C at an interstitial site (C(i)) in alpha-aluminum oxide (R-3c) (charge +1, spin 1/2, about C1 symmetry, nucleus: Al with 6 O at 1.82 to 2.11 Å, 2.77 Å from the atom with the most spin) was studied in PBEsol on HSE06 geometries (remark: this charge is never the stable one; the isotropic part lacks core polarization), where its isotropic ²⁷Al hyperfine coupling a equals 36.2 MHz and its axial ²⁷Al hyperfine coupling b (A∥ = a + 2b) equals 2.00 MHz.